First-principles data

Crystal	Space group	System	Theory	Remark	Formation enthalpy [eV]
Mg$_8$Au$_3$Bi$_2$	No. 65	neutral vacancy on the gold sublattice (12-fold site), 26-atom host supercell, chemical potentials taken from the elemental phases	mBEEF	doubtful: it includes the strain energy of another functional's geometry	1.3
AuAgCu$_2$	No. 47	neutral silver antisite on the copper site, 32-atom host supercell, chemical potentials taken from the elemental phases	HSE06	doubtful: it includes the strain energy of another functional's geometry	0.3
Cs$_2$NaFeBr$_6$	No. 139	neutral interstitial sodium, 30-atom host supercell, chemical potentials taken from the elemental phases	PET-OMat-S (machine-learned potential)	not the ground state	-1.9
MnPdP	No. 157	neutral vacancy on the phosphorus sublattice (3-fold site), 27-atom host supercell, chemical potentials taken from the elemental phases	PBEsol	-	2.5
BaPtAl$_6$	No. 123	neutral interstitial platinum, 32-atom host supercell, chemical potentials taken from the elemental phases	rSCAN	doubtful: it includes the strain energy of another functional's geometry	-0.8
Fr$_2$AsCl$_5$	No. 107	neutral vacancy on the chlorine sublattice (site 1 of 2), 32-atom host supercell, chemical potentials taken from the elemental phases	PBEsol	-	2.1
InGa2As3	P1	neutral Ga interstitial, 36-atom cell, from the pure elements	HSE06	doubtful: it includes the strain energy of another functional's geometry	3.4
Ca$_2$PtGe$_2$	No. 12	neutral germanium antisite on the platinum site, 30-atom host supercell, chemical potentials taken from the elemental phases	LDA	doubtful: it includes the strain energy of another functional's geometry	1.3
TaW4S9Te	R3m	neutral W vacancy (site 2 of 4), 45-atom cell, from the pure elements	PET-MAD-S 1.6 (machine-learned potential)	doubtful: it includes the strain energy of another functional's geometry	5.4
MgZrRhNi	F-43m	neutral Zr-on-Mg antisite, 32-atom cell, from the pure elements	PET-OMat-S (machine-learned potential)	-	-0.2
Cu2Zn3	Fdd2	neutral Zn vacancy (site 1 of 2), 30-atom cell, Zn-rich	HSE06	doubtful: it includes the strain energy of another functional's geometry	0.5
PbCdSn$_2$Se$_4$	No. 6	neutral interstitial tin, 32-atom host supercell, chemical potentials taken from the elemental phases	mBEEF	doubtful: it includes the strain energy of another functional's geometry	1.6
CePdSb$_2$	No. 129	neutral vacancy on the antimony sublattice (4-fold site), 32-atom host supercell, chemical potentials taken from the elemental phases	HSE06	doubtful: it includes the strain energy of another functional's geometry	2.5
AuInSn	No. 216	neutral indium antisite on the gold site, 24-atom host supercell, chemical potentials taken from the elemental phases	optB88-vdW	doubtful: it includes the strain energy of another functional's geometry	1.2
InYAl2N4	P3m1	neutral In interstitial, under +3% of biaxial strain in the (0001) plane (on the ordered crystal's own axes), 32-atom cell, from the pure elements	PBEsol	-	4.0
Zn$_7$S$_5$Te$_2$	No. 8	neutral zinc antisite on the tellurium site (site 1 of 2), 28-atom host supercell, chemical potentials taken from the elemental phases	r2SCAN	-	3.6
NbMoO4	I-4m2	neutral Mo-on-Nb antisite, 30-atom cell, from the pure elements	PBEsol	-	2.3
CaNi$_2$SiAs	No. 107	neutral arsenic antisite on the nickel site, 25-atom host supercell, chemical potentials taken from the elemental phases	LDA	doubtful: it includes the strain energy of another functional's geometry	1.6
Cd$_5$ZnS$_4$Te$_2$	No. 156	neutral vacancy on the sulfur sublattice (site 3 of 4), 36-atom host supercell, chemical potentials taken from the elemental phases	PET-OMat-S (machine-learned potential)	-	3.0
ordered ZnS$_{0.1}$Te$_{0.9}$	No. 1	neutral vacancy on the tellurium sublattice (site 5 of 9), 40-atom host supercell, chemical potentials taken from the elemental phases	optB86b-vdW	doubtful: it includes the strain energy of another functional's geometry	2.8
GaAl4Sb5	I-4	neutral Cu interstitial, 30-atom cell, from the pure elements	r2SCAN	doubtful: it includes the strain energy of another functional's geometry	1.8
AuCu$_2$SiS$_4$	No. 121	neutral vacancy on the gold sublattice, 32-atom host supercell, chemical potentials taken from the elemental phases	PET-OMat-S (machine-learned potential)	-	0.2
TaIrSi	No. 62	neutral carbon at an interstitial site, 24-atom host supercell, chemical potentials taken from the elemental phases	r2SCAN	-	2.1
FrHClBr	No. 6	neutral vacancy on the bromine sublattice, 32-atom host supercell, chemical potentials taken from the elemental phases	HSE06	doubtful: it includes the strain energy of another functional's geometry	3.5
MnFe$_2$Ni	No. 139	neutral vacancy on the iron sublattice, 36-atom host supercell, chemical potentials taken from the elemental phases	PBEsol	doubtful	2.1
Sr$_3$Pd$_7$In$_2$	No. 12	neutral vacancy on the indium sublattice, 36-atom host supercell, chemical potentials taken from the elemental phases	MACE-MPA-0 (machine-learned potential)	-	1.2
Ga3AlP3Sb	Pmm2	neutral Ga-on-Sb antisite, 32-atom cell, from the pure elements	HSE06	doubtful: it includes the strain energy of another functional's geometry	1.1
PbCd2STe2	P3m1	neutral Pb vacancy, 24-atom cell, from the pure elements	vdW-DF3-opt2	doubtful: it includes the strain energy of another functional's geometry	2.1
TiTa3	P4/mmm	neutral Ta vacancy (next to 8 Ta), 32-atom cell, Ti-rich	HSE06	doubtful: it includes the strain energy of another functional's geometry	2.5
La2IrPt3Ga4	P-4m2	neutral H interstitial, 30-atom cell, from the pure elements	PET-OMAD-S (machine-learned potential)	-	-0.1
MnPd$_8$	No. 139	neutral manganese antisite on the palladium site (next to 2 Mn and 10 Pd), in the manganese-rich limit, using a cell of 27 atoms	MACE-MPA-0 (machine-learned potential)	-	-0.9
KScSeTe	R3m	neutral Sc-on-K antisite, 28-atom cell, from the pure elements	r2SCAN	-	1.9